First-principles data

Within AM05, the orthorhombic K₂SnTe₃(001) surface (Cmce) (t_film = 8.8 Å) is found to have an ionization potential of 5.1 eV. Within HSE06@PBE, the (100) surface of AlPO4 (I-4) (7.6 Å film) is found to have a computed smallest direct gap of 5.628 eV. A neutral Se vacancy (site 2 of 4) in NbMoS2Se2 (P3m1) (36-atom cell, from the pure elements) was studied in rev-vdW-DF2, where its formation energy equals 3.0 eV. Ga substituting for Si (4-fold site) in gamma-Si3N4 (Fd-3m) (1 in 12) was studied in PBE+D3(BJ) (remark: doubtful: it includes the strain energy of another functional's geometry), where its substitution energy equals 3.3 eV. Within r²SCAN, the alpha-LiBO₂(010) surface (t_film = 8.7 Å) is found to have an electron affinity of 0.7 eV. Experimentally, TiSi2 (Fddd) has a formation enthalpy of -42.9 kcal/mol (298 K). C49 TiSi₂ was studied in PBE (remark: doubtful: it includes the strain energy of another functional's geometry), where its formation energy equals -0.6 eV per atom. Within PBE, the tetragonal FePt₂Ni(110) surface (P4/mmm) (t_film = 3.8 Å) is found to have a density of states within about 0.2 eV of the Fermi level of 1.308 states/eV per atom, a spin polarisation near the Fermi level of -63.62 % and a largest spin moment on one atom of 3.201 μB. Within rVV10, N substituting for O (next to 2 Mg) in orthorhombic MgSn₄GeO₆ (Pmm2) (1-in-12 replacement) is found to have a substitution energy of 4.3 eV. Within PBEsol, the (0001) surface of SnGe (R-3m) (7.2 Å film, hydrogen-capped) is found to have a density of states within about 0.2 eV of the Fermi level of 0.025 states/eV per atom. Within PBEsol, trigonal K₉Te₃H₂F (P3̄m1) is found to have a lattice constant a of 7.416 Å and a lattice constant c of 9.085 Å. monoclinic Al₂B₂PN₃ (Pm) was studied in SCAN (remark: doubtful), where its density of states within about 0.4 eV of the Fermi level equals 0.136 states/eV per atom. Within PBEsol, orthorhombic FeCoPt (Imm2) is found to have a formation energy of -0.1 eV per atom. A neutral Se vacancy in NbWSe2Te2 (P-6m2) (24-atom cell, from the pure elements) was studied in r²SCAN (remark: doubtful: it includes the strain energy of another functional's geometry), where its formation energy equals 2.3 eV. Within LDA, As substituting for Se in trigonal MoTaS₃Se (P3m1) (1-in-4 replacement) (remark: doubtful: it includes the strain energy of another functional's geometry) is found to have a substitution energy of 1.5 eV. Within PBEsol, the orthorhombic InSe(001) surface (Pnnm) (t_film = 12.4 Å) is found to have a surface energy of 0.4 J/m². Within LDA, orthorhombic Mn₂CuSn (Ama2) is found to have a density of states within about 0.2 eV of the Fermi level of 0.909 states/eV per atom, a spin polarisation near the Fermi level of 11.17 % and a largest spin moment on one atom of 2.334 μB. Within LDA, a sheet of α-MoTe₂ (3 monolayers) is found to have a cleavage energy of 0.2 J/m². orthorhombic HfZrO₃Te (Pmm2) was studied in PBE+D3(BJ), where its computed smallest direct gap equals 1.300 eV. Within PBE, the (11-20) surface of wurtzite MgTe (P63mc) (9.2 Å film) is found to have a surface energy of 0.3 J/m². Within PBEsol, tetragonal ordered Hf₀.₅Zr₀.₅N (P4/mmm) is found to have a volume of 12 Å³ per atom. A neutral N interstitial in trigonal Sc₃AlIn₂N₆ (P31m) (supercell size: 36 atoms) was studied in r²SCAN, where its net spin moment of the cell equals 1 μB and its largest spin moment on one atom equals 0.221 μB. monoclinic Ag₅CuSn₂ (Pm) was studied in r²SCAN, where its lattice constant a equals 5.068 Å, its lattice constant b equals 4.727 Å, its lattice constant c equals 6.036 Å and its β of the conventional cell equals 90.19 °. Within r²SCAN, the orthorhombic Au₂O₃(010) surface (Fdd2) (t_film = 12.8 Å) is found to have a mean distance to the nearest neighbour of 1.978 Å, a distance between the film's outermost nuclei of 11.67 Å and a shortest distance between two atoms of 1.948 Å. Within LDA, a sheet of monoclinic NbMoS₄ (C2/m) (layer count 1) is found to have a cleavage energy of 0.3 J/m². the tetragonal FeGa₃(001) surface (P4₂/mnm) (t_film = 13.1 Å) was studied in PBE (remark: doubtful), where its mean distance to the nearest neighbour equals 2.407 Å, its distance between the film's outermost nuclei equals 12.96 Å and its shortest distance between two atoms equals 2.333 Å. Experiment gives In (phase not stated) a mean surface energy of 0.674 J/m² (high temperature, printed temperature unit doubtful). the bcc In(110) surface (t_film = 15.8 Å) was studied in PBE (remark: doubtful: it includes the strain energy of another functional's geometry), where its surface energy equals 0.3 J/m². Within HSE06@PBE, neutral Ge on the Si site in monoclinic Ge₂SiN₄ (Cc) (supercell size: 28 atoms) is found to have a computed widest gap near the Fermi level of 4.069 eV and a computed gap between filled and empty levels of 4.069 eV. the orthorhombic WP(100) surface (t_film = 8.5 Å) was studied in r²SCAN, where its density of states within about 0.2 eV of the Fermi level equals 0.507 states/eV per atom. Within SCAN, the cubic ZrPtSi(110) surface (F4̄3m) (t_film = 10.7 Å) is found to have an ionization potential of 3.9 eV. Within r²SCAN, a neutral vacancy on the As sublattice (site 2 of 5) in trigonal In₂Al₄NAs₅ (P3m1) (36-atom simulation cell, with respect to the elemental phases) (remark: doubtful: it includes the strain energy of another functional's geometry) is found to have a formation energy of 4.3 eV. monoclinic ordered In₀.₅Ga₁.₅AlAsN₂ (Cm) was studied in PBE, where its density equals 5.277 g/cm³, its mean distance to the nearest neighbour equals 2.052 Å, its lattice constant a equals 18.36 Å, its lattice constant b equals 3.421 Å, its lattice constant c equals 5.858 Å and its β of the conventional cell equals 92.77 °. P substituting for C in rhombohedral Al₂CS (R3m) (1-in-16 replacement) was studied in r²SCAN, where its computed widest gap near the Fermi level equals 1.152 eV and its computed gap between filled and empty levels equals 0.000 eV.